Computed values

* MoReS3Se (#187), +3% biaxial strain in (0001), no Poisson relaxation: PBE+D3(BJ) calculated electronic band gap 0.00 eV
* ordered Ga0.75Al0.25As (#6), under +4.5% shear between [001] and [100]: GW (G₀W₀@PBEsol) calculated electronic band gap 0.85 eV; vs observed: Ga0.75Al0.25As (alloy, F-43m): band gap = 1.81 eV (film, 300 K, direct, reflectivity)